First-principles data

Calculations on orthorhombic MoPt$_{2}$ (Immm) with r²SCAN yield a D$_{calc}$ of 17.81 g cm⁻³, an energy above the convex hull of competing phases of -70 meV per atom, an atomisation energy per atom of 6.05 eV per atom and a DOS at the Fermi level of 0.60 per eV per atom.
With r²SCAN, we obtain for tetragonal ScZr$_{4}$N$_{5}$ (I4/m) a modulus of rigidity of 167 GPa and an E of 411 GPa.
With r²SCAN, we obtain for CaBi3Ge3Sb5O24 (P3) a volume per atom of 13.0 Å3/atom.
With anisotropic Eliashberg theory in PBEsol, with spin-orbit coupling, we obtain for Pd3Bi5Te (P3m1) an anisotropic Eliashberg T$_{c}$ with SOC of 0.3 K.
With r²SCAN, we obtain for Ac2ThSc3Bi4Sb2 (C2/m) a volume per atom of 32.1 Å3/atom.
With r²SCAN, we obtain for HfZr2C2 (R-3m) a volume per atom of 15.4 Å3/atom.
Calculations on tetragonal Li$_{2}$MgGeTe$_{4}$ (I$\bar{4}$) with r2SCAN+rVV10 yield a magnetic moment of 0.00 Bohr magnetons per atom.
With HSE06, we obtain for hexagonal WAl$_{2}$C$_{2}$ (P$\bar{6}$m2) a D$_{calc}$ of 7.56 g cm⁻³ and an energy above the convex hull of competing phases of 120 meV per atom.